DFT results

crystal, symmetry, case, theory, remark, result
alpha-calcium fluoride, -, "interstitial Zn, dopant-favourable growth limit, μ_Zn − μ_Zn(elemental) = 0 eV", r2SCAN with HSE06 band edges, a lower state may be missing; not checked against measurements, "formation energy (charge +2, Fermi level at VBM) -7.25 eV; formation energy (charge +1, Fermi level at VBM) -1.24 eV; formation energy (charge 0, Fermi level at VBM) 4.67 eV; formation energy (charge -1, Fermi level at VBM) 13.50 eV; formation energy (charge -2, Fermi level at VBM) 22.01 eV; formation energy with the Fermi level at midgap 2.19 eV"
Ir(111) with Ag in a quarter of its top layer, -, -, DFT (PBEsol), the added element's arrangement is assumed, electron work function 5.40 eV
aqueous half-reaction [MoO4]²⁻ + 2 H2O + H⁺ + e⁻ ⇌ [MoO(OH)5]²⁻, -, -, r2SCAN-D4/SMD//B3LYP-D4 with no outer waters, the same calculation in ωB97M-V/SMD missed its lab check; the method's mean absolute error on like measurements is 0.26 V, standard potential E° vs. SHE -1.30 V
fluorine interstitial (F_i) in amorphous In-Ga oxide with In:Ga = 1:1, -, "fluoride site at q = -1, F–In bond lengths 2.17, 2.24 and 2.33 Å, E_F at the CBM, referenced to ½F2", r2SCAN meta-GGA, a learned potential made the glass; not checked against measurements; one site in one model, formation energy of the defect in the -1 charge state -2.87 eV
amorphous SiO2 with 4.1×10¹⁴ OH/cm², -, "isopropanol adsorbed, surface cell area 1.45 nm², p = 10 Pa", transition-state theory on r2SCAN+rVV10, not checked against measurements; one patch of a glass that a learned potential made; the slab has a lower form, "log10 of the equilibrium site occupancy (fraction of sites) by the intact molecule at 250 °C, neglecting reactions -3.3"
dissociation of adsorbed Mo(NH)Cl2 into adsorbed Mo(NH)Cl and Cl on Mo/N-terminated β-Mo2N(001), -, -, harmonic transition-state theory on RPBE//rev-vdW-DF2, -, "log10 of the rate constant of the forward reaction in s⁻¹ at 200 °C 12.4; log10 of the rate constant of the forward reaction in s⁻¹ at 300 °C 12.4; log10 of the rate constant of the forward reaction in s⁻¹ at 400 °C 12.4; log10 k_b (s⁻¹ per site, unit coverages) at 300 °C 9.4"
amorphous phase of In-Ga-Zn-O with 1:1:4 cation stoichiometry, -, "O atom (bonded to 3 In and 1 Zn at 2.01 to 2.21 Å), no defects, quench #4", LAK on r2SCAN geometries, such values missed their lab check; a learned potential made the glass, ¹⁷O NMR quadrupolar coupling parameter C_Q 1.60 MHz
Ca-doped tetragonal (P42/nmc) Hf0.5Zr0.5O2 with Ca on 3.12% of cation sites and compensating vacancies on 1.56% of O sites, -, "ε_xx = ε_yy = 0% referred to the polar phase's (111) plane, this phase's own lowest-energy orientation, one SQS realization, Zr16Hf15CaO63", HSE06 on r2SCAN+rVV10 geometries, the same calculation in r2SCAN+rVV10 missed its lab check, relative energy with respect to the ferroelectric Pca2_1 film 38.6 meV per formula unit
breakdown of (CH3)2NNH2 already adsorbed on copper (111) into N(CH3)2* and NH2*, -, -, harmonic transition-state theory on RPBE//rev-vdW-DF2, "the reactant is unbound in this method, so this means little", log10 of the rate constant of the forward reaction in s⁻¹ at 200 °C 5.9; log10 of the rate constant of the forward reaction in s⁻¹ at 300 °C 7.3; log10 of the rate constant of the forward reaction in s⁻¹ at 400 °C 8.3
the reaction MoCl5* + SiCl3* → MoCl4* + SiCl4* on Si-terminated tetragonal MoSi2(112), -, -, RPBE//rev-vdW-DF2, this method puts whole depositions too far uphill, Δ_rE for separately adsorbed species 0.65 eV
ZrH3 + H⁻ channel of DEA to gaseous ZrH4, -, -, PBE0-D3(BJ)//ωB97X-D3(BJ), not checked against measurements, thermochemical threshold E_th(0 K) 2.35 eV
isolated neutral Rb–Sn diatomic system, -, "lowest state identified, spin-unrestricted SCF", scalar-relativistic r2SCAN, -, net number of unpaired electrons at 1.3 Å 1; net number of unpaired electrons at 1.4 Å 1; net number of unpaired electrons at 1.5 Å 1; net number of unpaired electrons at 1.6 Å 1; net number of unpaired electrons at 1.8 Å 1; net number of unpaired electrons at 2 Å 1
ZnInGaO4, R3m, "V on In's site, ordered model, charge +2, no free-carrier scattering, averaged over directions", PBEsol (partly with r2SCAN force constants) + T-matrix and Boltzmann transport, "the same calculation in r2SCAN missed its lab check on dopants that give free carriers; the defect's scattering is probably a little low; the change in the bonds probably reaches beyond the atoms calculated; the real, disordered material conducts heat much less well", "lattice contribution to the thermal conductivity at 300 K with 1 × 10¹⁷ defects per cm³ 23.2 W/mK; k_L (300 K, defect conc. 1e18 cm⁻³) 23.1 W/mK; phonon thermal conductivity at 300 K and a defect density of 1 × 10¹⁹ cm⁻³ 22.1 W/mK; lattice thermal conductivity at 300 K for a defect concentration of 1 × 10²⁰ cm⁻³ 17.2 W/mK; κ_lat(300 K) at a defect concentration of 1×10²¹ cm⁻³ 9.10 W/mK"
B-substituted wurtzite AlN (20.8% cation-site substitution), -, "unstressed, disorder represented by a single Al38B10N48 quasirandom cell", DFT (PBEsol), the same calculation in r2SCAN+rVV10 missed its lab check, electromechanical coupling factor kt² 3.9 %
gaseous Co(acac)⁺, -, "quartet, cation of: (acetylacetonato)cobalt", ωB97X-D3(BJ), -, distance from central Co to ligand O 1.837 Å; angle between two Co–O bonds 104 deg
gas-phase ion-pair formation e⁻ + iPrCpH → C7H9⁺ (SMILES C[CH]C1=CC=CC1) + CH3⁻ + e⁻, -, parent molecule: 1-isopropylcyclopentadiene, r2SCAN-D4//ωB97X-D3(BJ), not checked against measurements, thermochemical threshold E_th(0 K) 9.14 eV
amorphous phase of In-Ga-Zn-O with 5:1:3 cation stoichiometry, -, "Zn atom (bonded to 4 O; 2.29 Å from the defect) at interstitial H (charge +1; as a hydroxyl; nearest metals Zn at 2.3 Å, In at 2.6 Å, In at 2.7 Å, In at 2.7 Å and Zn at 3.0 Å)", r2SCAN meta-GGA, "not checked against measurements; a learned potential made the glass; without the cell's charged background, about 0.2 eV higher per unit of positive charge; with the core hole its sign may differ", initial-state chemical shift of the Zn 1s binding energy from its mean in the defect-free film 0.33 eV; initial-state Zn 1s core-level binding energy shift relative to the same atom in the defect-free structure 0.33 eV
4H-silicon carbide, -, "complex formed by a B substitutional on C and a N substitutional on C, 4H polytype, charge +1, spin 1/2, on the hexagonal site of C and the quasi-cubic site of C, about C1 symmetry, nucleus: C with 4 Si at 1.88 to 1.93 Å, 3.06 Å from the atom with the most spin", r2SCAN on HSE06 geometries, in a test radical the isotropic part was over 25% off the all-electron value, ¹³C isotropic hyperfine parameter a_iso 22.1 MHz; anisotropic ¹³C HFC A_aniso (A∥ = A_iso + 2A_aniso) 10.3 MHz
a-Si3N4 surface bearing 4.3 NH2 groups and 4.3 NH groups per nm², -, "benzoic acid adsorbed, cell footprint 1.16 nm²", ωB97M-V//r2SCAN+rVV10, not checked against measurements; one patch of a glass that a learned potential made; the slab has a lower form, non-dissociative adsorption energy (negative if bound) -1.13 eV
isolated neutral Ca–Cr diatomic system, -, "lowest state identified, spin-unrestricted SCF", scalar-relativistic CCSD(T), unlike r2SCAN's, net number of unpaired electrons at 0.9 Å 0.00; net number of unpaired electrons at 1.1 Å 2; net number of unpaired electrons at 1.2 Å 2; net number of unpaired electrons at 1.3 Å 2; net number of unpaired electrons at 1.4 Å 2; net number of unpaired electrons at 1.5 Å 2
the gas-phase dissociative electron attachment e⁻ + SiH2Br2 → SiHBr2 + H⁻, -, -, B2GP-PLYP-D3(BJ)//ωB97X-D3(BJ), not checked against measurements, thermochemical threshold E_th(0 K) 3.19 eV
bulk solid phase of AgCl, Fm-3m, etch reaction AgCl(s) + 2 PMe3(g) → AgCl(PMe3)2(g), RPBE//r2SCAN+rVV10, only r2SCAN+rVV10 has a lab check's verdict, net reaction energy per atom removed -0.80 eV
Ta_6 on single-layer MoS2, -, no reaction with the surface, r2SCAN+rVV10, this method missed its lab check; rests on an intact structure that is metastable against reacting with the surface, energy of the heaped or upright form less the flat-lying form -2.63 eV
bare (0001)-oriented ruthenium surface, -, "C atom (bonded to H, O and C, and to 2 Ru of the surface) of intact adsorbed butanal, at a coverage of 0.99/nm²", r2SCAN on r2SCAN+rVV10 geometries, -, "C Bader charge (ground state) 0.39 e; Bader charge of C with the core hole (hole charge included) -0.49 e; ΔN_Bader of the adsorbate (core-hole state minus ground state, overestimates charge transfer) 0.89"
the gas-phase dissociative ionization e⁻ + WCl5(NHMe2) → WCl4(NHMe2)⁺ + Cl + 2 e⁻, -, -, B2GP-PLYP-D3(BJ)//ωB97X-D3(BJ), not checked against measurements, thermochemical threshold E_th(0 K) 10.13 eV
monoclinic ordered In0.125Al0.875N, Cm, "Sb substitutional on In, alloy with ordered site occupancies", HSE06 hybrid DFT, -, "nearest-neighbour Sb–N distance, charge state +2 1.96 Å; Sb off-site displacement, q = +2 0.02 Å; nearest-neighbour Sb–N distance, charge state +1 2.03 Å; Sb off-site displacement, q = +1 0.10 Å; nearest-neighbour Sb–N distance, charge state 0 2.05 Å; Sb off-site displacement, q = 0 0.05 Å"
amorphous Ga-Zn oxide (Ga:Zn = 1:5), -, "O atom (bonded to 4 Zn at 1.93 to 2.02 Å) (the higher in coupling of 2 such), defect-free, quenched sample 2", LAK on r2SCAN geometries, such values missed their lab check; a learned potential made the glass, ¹⁷O NMR quadrupolar coupling parameter C_Q 1.68 MHz
amorphous phase of In-Ga-Zn-O with 1:3:2 cation stoichiometry, -, "O atom (bonded to 2 Ga and 1 Zn at 1.86 to 1.98 Å), no defects, quench #5", HSE06 on r2SCAN geometries, such values missed their lab check; a learned potential made the glass, ¹⁷O NMR quadrupolar coupling parameter C_Q 5.51 MHz
Y-substituted wurtzite GaN (8.33% cation-site substitution), -, "cell and ions relaxed to zero stress, one Ga44Y4N48 SQS cell, single ferroelectric domain", HSE06 hybrid DFT, not checked against measurements, C11 326 GPa; C12 133 GPa; C13 107 GPa; C33 332 GPa; C44 90 GPa
baddeleyite-type hafnia, -, "complex formed by a Si substitutional on Hf and interstitial N, charge 0, spin 1/2, about C1 symmetry, nucleus: Hf with 7 O at 2.00 to 2.19 Å, 3.07 Å from the atom with the most spin", HSE06 hybrid DFT, this charge is never the stable one; the isotropic part lacks core polarization, ¹⁷⁷Hf principal hyperfine coupling constant (smallest in magnitude) 17.2 MHz; intermediate-magnitude principal value of the ¹⁷⁷Hf hyperfine tensor 17.5 MHz; ¹⁷⁷Hf A-tensor eigenvalue of largest magnitude 24.9 MHz
c-boron nitride, -, "complex formed by a Be substitutional on B and a C substitutional on N, charge 0, C3v symmetry, atom: the defect's C, with 3 B and 1 Be as neighbours", PBEsol at r2SCAN's lattice, -, "ω_E (stiffest axis, all other atoms clamped) 958 cm⁻¹"
gas-phase dissociation InH2(iPr)⁺ → InH(iPr) + H⁺, -, -, ωB97M-V//ωB97X-D3(BJ), not checked against measurements, fragmentation energy at 0 K 8.66 eV